DFT results

Pd3AgCu2 in P-3m1; HSE06 hybrid DFT; E<sub>form</sub> -0.15 eV atom⁻¹